First-principles data

Crystal  Symmetry  Theory  Result
BiBr6CdK  #163  r2SCAN+rVV10  magnitude of the Bi quadrupole coupling constant 5.32 MHz; highest-frequency Bi NQR line 0.887 MHz; principal EFG component Vzz at the Cd site -0.31 ×10²¹ V/m²; η of the EFG at Cd 0.00; principal EFG component Vzz at the Br site -19.5 ×10²¹ V/m²; η of the EFG at Br 0.67
SrLaCuSe3  Pnma  r2SCAN+rVV10  magnitude of the La quadrupole coupling constant 31.7 MHz; highest-frequency La NQR line 6.75 MHz; principal EFG component Vzz at the Cu site 0.88 ×10²¹ V/m²; η of the EFG at Cu 0.50; magnitude of the Cu quadrupole coupling constant 4.68 MHz; highest-frequency Cu NQR line 2.43 MHz
BaO7Sr2Ti2  #139  r2SCAN  magnitude of the Sr quadrupole coupling constant 36.7 MHz; highest-frequency Sr NQR line 6.11 MHz; principal EFG component Vzz at the Ti site -0.58 ×10²¹ V/m²; η of the EFG at Ti 0.00; magnitude of the Ti quadrupole coupling constant 3.44 MHz; highest-frequency Ti NQR line 0.736 MHz
SrRh6SbAs3  P-6m2  r2SCAN  magnitude of the Sb quadrupole coupling constant 25.3 MHz; highest-frequency Sb NQR line 7.58 MHz; principal EFG component Vzz at the As site -5.06 ×10²¹ V/m²; η of the EFG at As 0.75; magnitude of the As quadrupole coupling constant 38.0 MHz; highest-frequency As NQR line 20.7 MHz
Ba3GaSr  #12  r2SCAN  magnitude of the Ga quadrupole coupling constant 13.5 MHz; highest-frequency Ga NQR line 6.84 MHz
CuH6IrNa2  #164  r2SCAN  magnitude of the Cu quadrupole coupling constant 57.2 MHz; highest-frequency Cu NQR line 28.6 MHz; principal EFG component Vzz at the H site 1.08 ×10²¹ V/m²; η of the EFG at H 0.11; magnitude of the H quadrupole coupling constant 0.075 MHz; highest-frequency H NQR line 0.058 MHz
Al4Ca2CuZn3  #115  r2SCAN  magnitude of the Cu quadrupole coupling constant 4.09 MHz; highest-frequency Cu NQR line 2.04 MHz
CdCsRbSn  #11  r2SCAN  magnitude of the Rb quadrupole coupling constant 5.44 MHz; highest-frequency Rb NQR line 3.11 MHz; principal EFG component Vzz at the Cd site -24.9 ×10²¹ V/m²; η of the EFG at Cd 0.26; principal EFG component Vzz at the Sn site -4.92 ×10²¹ V/m²; η of the EFG at Sn 0.74
AgGe2LaPd  #119  r2SCAN  magnitude of the Ge quadrupole coupling constant 26.1 MHz; highest-frequency Ge NQR line 4.34 MHz
PdTaZn2  #123  r2SCAN  magnitude of the Pd quadrupole coupling constant 43.2 MHz; highest-frequency Pd NQR line 13.0 MHz; principal EFG component Vzz at the Zn site -2.48 ×10²¹ V/m²; η of the EFG at Zn 0.00; magnitude of the Zn quadrupole coupling constant 7.32 MHz; highest-frequency Zn NQR line 2.20 MHz
barium oxide  #176  r2SCAN+rVV10  magnitude of the O quadrupole coupling constant 1.16 MHz; highest-frequency O NQR line 0.342 MHz
C8H18N2NiP2S2  P21/c  r2SCAN+rVV10  magnitude of the Ni quadrupole coupling constant 49.8 MHz; highest-frequency Ni NQR line 25.3 MHz; principal EFG component Vzz at the P site -6.55 ×10²¹ V/m²; η of the EFG at P 0.10; principal EFG component Vzz at the S site 21.1 ×10²¹ V/m²; η of the EFG at S 0.05
CaMgN3Pu  #11  r2SCAN  magnitude of the Mg quadrupole coupling constant 1.54 MHz; highest-frequency Mg NQR line 0.410 MHz
Rh4RuV4  #139  r2SCAN  magnitude of the Ru quadrupole coupling constant 67.4 MHz; highest-frequency Ru NQR line 20.2 MHz; principal EFG component Vzz at the Rh site 2.23 ×10²¹ V/m²; η of the EFG at Rh 0.95
Ca3Co4As4  I-43m  r2SCAN  magnitude of the Co quadrupole coupling constant 5.24 MHz; highest-frequency Co NQR line 1.12 MHz; principal EFG component Vzz at the As site -6.74 ×10²¹ V/m²; η of the EFG at As 0.00; magnitude of the As quadrupole coupling constant 50.7 MHz; highest-frequency As NQR line 25.3 MHz
BiMnSe5Sn2  #36  r2SCAN+rVV10  magnitude of the Mn quadrupole coupling constant 26.5 MHz; highest-frequency Mn NQR line 7.71 MHz